Simulation summary

* Au$_{3}$KS$_{2}$ (R-3m, No. 166), temperature: 300: self-consistent phonons (a learned potential corrected by PBEsol, on DFT's structure as the potential relaxed it when warm) minimum static SCPH frequency in the superlattice at 300 K with a PBEsol-corrected potential 8 cm^-1, static frequency of the softest cell-doubling phonon at 300 K (SCPH, PBEsol-corrected potential) 8 cm^-1, static frequency of the lowest zone-centre optic mode at 300 K from SCPH using a potential corrected to PBEsol 11 cm^-1, static SCPH frequency of the lowest Γ-point optical mode (when that mode is polar) at 300 K with a PBEsol-corrected potential 11 cm^-1, anharmonicity measure σ at 300 K including zero-point motion (SCPH, PBEsol-corrected potential) 0.27, vibrational Helmholtz free energy F$_{vib}$ at T = 300 K from SCPH calculations with a PBEsol-corrected interatomic potential -58.2 meV/atom